According to r2SCAN, Ca2Cu2Ga (C2/c, no. 15) has a Ca-3d N(EF) per eV per Ca atom of 0.48, a Cu-3d N(EF) per eV per Cu atom of 0.13, a Ga-4s N(EF) per eV per Ga atom of 0.020 and a Ga-4p N(EF) per eV per Ga atom of 1.04.